First-principles data

vacant O site near the interface of orthorhombic-phase HfO2(100) on amorphous SiO2, 5.8 Å into the orthorhombic HfO2 from interface 1, total charge 0, reaction: among the atoms of the O vacancy + H2, a step that breaks Hf-H and forms Hf-H and Hf-H; DFT (r2SCAN) (remark: one path at one site in one model; not checked against measurements); energy of the final state relative to the neutral site alone and H2 in the gas: -1.34 eV
intact Si–O bond near the interface between HfO2 and Si(001), 0.1 Å into the Si from interface 2, the lower (001) face of Si against HfO2, total charge 0, reaction: Si-O + H2 → Si-H + H-O; HISS (remark: one path at one site in one model; the products have a lower arrangement; not checked against measurements); energy of the final state relative to the neutral site alone and H2 in the gas: 1.90 eV